Compound & Space group & Method & Volume [Å³ per atom] \\
\hline
YCoC & P4$_2$/mmc, No. 131 & DFT (PBEsol) & 14.6 \\